* gas-phase ion-pair dissociation e⁻ + MgF2 → MgF⁺ + F⁻ + e⁻: ωB97M-V//ωB97X-D3(BJ) (remark: not checked against measurements) thermochemical threshold energy at 0 K 10.42 eV
* Si, Au_Si-H_i, charge +1, spin 1/2, about C1 symmetry, nucleus: Si with 4 Si at 2.36 to 2.37 Å, 3.8 Å from the atom with the most spin: DD-PBE0 on HSE06 geometries net spin on the atom (in its Voronoi cell) 0.026 electrons
* TiO2 in the α-PbO2 structure with 4 Ti replaced by Ce in a cell of 8 formula units, one quasi-random realization, no residual stress: r2SCAN+rVV10 (remark: this method missed its lab check; the rutile cell is partly reconstructed; the α-PbO2-type cell is probably only metastable; the α-PbO2-type cell is partly reconstructed; these methods wrongly put other TiO2 phases below rutile; the α-PbO2-type cell's phonons weren't tested) energy relative to the rutile phase -161.3 meV per formula unit
* Au (Fm-3m), under (111)[11-2] shear, all other stress components relaxed: DFT (r2SCAN) lowest phonon frequency (over a small supercell's wavevectors without the translations, negative if imaginary, at 7% shear strain) 1.08 THz
* the gas-phase dissociative ionization e⁻ + CHF2CF2CHF2 → CHF2CF2CF2 + H⁺ + 2 e⁻, parent molecule: 1,1,2,2,3,3-hexafluoropropane: PBE0-D3(BJ)//ωB97X-D3(BJ) thermochemical threshold energy at 0 K 17.78 eV
* amorphous oxide of In and Zn in the atomic ratio 1:5, O atom (neighbours Zn at 1.90 Å (which has 4 O), Zn at 1.92 Å (4 O), Zn at 1.96 Å (4 O), In at 2.22 Å (5 O)), defect-free, melt-quenched sample 1: LAK ΔSCF on r2SCAN geometries (remark: not checked against measurements; a learned potential made the glass) core-level O 1s binding-energy shift (relative to its element's mean in the defect-free film) 0.66 eV
* the reaction CH2NCH2* → CH2NCH* + H* on Al/Co-terminated CoAl(110): rev-vdW-DF2 C-H distance in the transition state (breaking bond) 1.61 Å, magnitude of the transition state's imaginary frequency (rigid slab) 730 cm-1, net Bader charge on the adsorbate in the transition state -1.15 e, zero-point correction to the forward barrier -0.15 eV
* tetragonal perovskite PbTiO3, Ru_i: hybrid DFT (HSE06) (remark: a lower state may be missing; a further charge may be stable; this method missed its lab check) highest stable charge 4 e, lowest stable charge 0.00 e
* a rearranged form of amorphous InGaZnO4 with OH, after replacing 0.9 OH per nm² by Br, 1.16 nm² cell: RPBE//r2SCAN+rVV10 (remark: one patch of a glass that a learned potential made) shift of the vacuum level from the unmodified surface (against the potential deep in the slab) 0.50 eV
* gas-phase dissociative ionization e⁻ + TaF5(thf) → TaF4(thf) + F⁺ + 2 e⁻, thf: tetrahydrofuran: ωB97M-V//ωB97X-D3(BJ) (remark: not checked against measurements) thermochemical threshold energy at 0 K 23.75 eV
* β-Si3N4(0001) with 6.0 NH2 and 6.0 NH per nm², etch step (*N)2(*NH)SiBr + HF(g) + H2O(g) → (*N)2SiBrF···*NH2 + H2O(g) (HF adding across the Si-N back bond (to *NH), with H2O as the proton's relay), 1.50 nm² cell: HSE06-D3(BJ)//r2SCAN+rVV10 (remark: r2SCAN+rVV10 missed its lab check on barriers) activation barrier (from the adsorbed state) 1.62 eV, transition-state energy (relative to the separated reactants) 0.50 eV
* amorphous In3GaZn2O8 capped with amorphous Al2O3, Al atom (bonded to 4 O at 1.77 to 1.91 Å and 1 N at 1.99 Å; bonded to the added N; 5.1 Å into the amorphous Al2O3 from the interface) at an O vacancy with added N (charge -1; 5.3 Å into the amorphous Al2O3 from the interface) in a stack: PBEsol ΔSCF on HSE06 geometries (remark: atoms' shifts narrowly missed their lab check; one small model of the interface; the frozen core made Al's shifts 12% off in test molecules) core-level Al 2p binding-energy shift (relative to the mean line inside the amorphous Al2O3 without the defect) -1.06 eV, initial-state part of the Al 2p shift (relative to the mean line inside the amorphous Al2O3 without the defect) -1.01 eV, final-state (screening) part of the Al 2p shift (relative to the mean line inside the amorphous Al2O3 without the defect) -0.05 eV